First-principles data

Crystal; Symmetry; System; Method; Result; experiment
Br2Pb; R-3m; -; rev-vdW-DF2; "density 5.714 g/cm3; ⟨dNN⟩ 3.058 angstrom; lattice constant a 4.427 angstrom; unit-cell parameter c 18.85 angstrom; average nearest-neighbor distance at the 3-coordinate Br site 3.058 angstrom"; Br2Pb (Pnma): density = 6.7 g/cm³
Pb3SnTe4; R3m; -; DFT-PBEsol; "density 7.896 g/cm3; ⟨dNN⟩ 3.184 angstrom; lattice constant a 9.061 angstrom; unit-cell parameter c 11.10 angstrom; average nearest-neighbor distance at the 6-coordinate Pb site 3.204 angstrom"; -
B2 AlCo; Pm-3m; -; DFT (LDA); "density 6.508 g/cm3; ⟨dNN⟩ 2.424 angstrom; lattice constant a 2.799 angstrom; average nearest-neighbor distance at the 8-coordinate Co site 2.424 angstrom"; density = 6.14 g/cm³ (B2, from lattice parameters), a = 2.857 Å (CsCl type)
Rb4Se4Zr; P-43m; -; DFT-PBEsol; "density 3.747 g/cm3; ⟨dNN⟩ 2.944 angstrom; lattice constant a 6.924 angstrom; average nearest-neighbor distance at the 4-coordinate Zr site 2.527 angstrom"; -
ordered Zr0.5Ti0.5Si; Cmmm; -; DFT (LDA); "density 5.212 g/cm3; ⟨dNN⟩ 2.613 angstrom; lattice constant a 3.711 angstrom; b lattice parameter 4.419 angstrom; unit-cell parameter c 7.587 angstrom; average nearest-neighbor distance at the 12-coordinate Zr site 2.871 angstrom"; -
B4N3Sb; P-6m2; -; PBE+D3(BJ); "density 3.368 g/cm3; ⟨dNN⟩ 1.731 angstrom; lattice constant a 2.999 angstrom; average nearest-neighbor distance at the 3-coordinate Sb site 1.731 angstrom"; -
MoS8Ti3; P-6m2; -; PBE+D3(BJ); "density 3.820 g/cm3; ⟨dNN⟩ 2.415 angstrom; lattice constant a 3.259 angstrom; unit-cell parameter c 23.44 angstrom; average nearest-neighbor distance at the 6-coordinate Ti site 2.414 angstrom"; -
ordered WS1.25Se0.75; Pm; Pm atomic arrangement with 45% mixed pairs; PBE+D3(BJ); "density 8.526 g/cm3; ⟨dNN⟩ 2.438 angstrom; lattice constant a 5.538 angstrom; b lattice parameter 3.201 angstrom; unit-cell parameter c 12.44 angstrom; conventional-cell β 90.47 degrees"; -
HfO6Pb2Zr; P4/mmm; -; DFT-PBE; "density 8.900 g/cm3; ⟨dNN⟩ 2.257 angstrom; lattice constant a 5.905 angstrom; unit-cell parameter c 4.174 angstrom; average nearest-neighbor distance at the 6-coordinate Hf site 2.083 angstrom"; -
BaCaO6Zr2; P4/mmm; -; DFT-PBE; "density 5.183 g/cm3; ⟨dNN⟩ 2.247 angstrom; lattice constant a 4.180 angstrom; unit-cell parameter c 8.357 angstrom; shortest interatomic distance involving Zr 2.042 angstrom"; -
In2LiSn; Fm-3m; -; DFT-PBEsol; "density 6.111 g/cm3; ⟨dNN⟩ 3.153 angstrom; lattice constant a 7.282 angstrom; average nearest-neighbor distance at the 8-coordinate In site 3.153 angstrom"; -
TiMoRu3Co3; Pm; -; DFT-PBE; "density 10.01 g/cm3; ⟨dNN⟩ 2.577 angstrom; lattice constant a 5.285 angstrom; b lattice parameter 4.238 angstrom; unit-cell parameter c 5.303 angstrom; conventional-cell β 119.4 degrees"; -